Simulation summary

OH-terminated amorphous SiO2 (4.1 OH nm⁻²), Br atom (in AlBr; bonded to Al) of the adsorbed product of the step O-H* + O-AlBr2* → (O)2AlBr* + HBr (earlier: AlBr3 monomer binds at O-H and loses Br as HBr), θ = 0.69 nm⁻² | PBEsol ΔSCF on r²SCAN+rVV10 geometries (remark: its lab check passed, but had no case like this; one small patch, and a learned potential made the glass; the surface is metastable, as it has a lower form; the product may have lower forms) | Br 3d5/2 core-level binding energy (CLBE, from the surface's pre-adsorption vacuum level, aligned to one measured peak) 75.15 eV
(3OH + H2O)/AlN(0001) with one adsorbate on each top-layer Al, Br atom (no bond to the surface; accepting 3 H bonds from O) of reacted HBr (split into Br (with no bond to the surface) and H (on O)), θ = 1.00 nm⁻² | r²SCAN ΔSCF on r²SCAN+rVV10 geometries (remark: its lab check passed, but had no case like this; the slab has an unscreened polarization field; the surface is metastable, as it has a lower form; the slab's own field lowers the top's lines by roughly 0.55 eV against the substrate's; other products may be lower) | Br 3d5/2 core-level binding energy (CLBE, from the surface's pre-adsorption vacuum level, aligned to one measured peak) 72.73 eV